DFT results

monoclinic ZrO2 [P21/c], F on O's site next to Sc on Zr's site, charge +1, spin 1/2, on the O site with 3 Zr at a mean 2.09 Å, about C1 symmetry, nucleus: Zr with 7 O at 2.04 to 2.26 Å, 2.26 Å from the atom with the most spin; HSE (remark: the isotropic part is numerically unsure by about 3 MHz; the isotropic part lacks core polarization); smallest-magnitude principal value of the ⁹¹Zr hyperfine tensor: 7.59 MHz; ⁹¹Zr principal hyperfine coupling constant of intermediate magnitude: 8.32 MHz; ⁹¹Zr hyperfine interaction tensor eigenvalue of greatest magnitude: 9.45 MHz
HZO [Pc], La_Hf defect, polar orthorhombic phase, Hf and Zr in alternate (001) planes, charge +1, spin 1, about C1 symmetry, nucleus: Zr with 7 O at 2.03 to 2.28 Å, 8.3 Å from the atom with the most spin; HSE (remark: a lower, rearranged state exists; the defect's images may have set the spin's place; the isotropic part is numerically unsure by about 3 MHz; the isotropic part lacks core polarization); smallest-magnitude principal value of the ⁹¹Zr hyperfine tensor: -4.35 MHz; ⁹¹Zr principal hyperfine coupling constant of intermediate magnitude: -4.45 MHz; ⁹¹Zr hyperfine interaction tensor eigenvalue of greatest magnitude: -12.7 MHz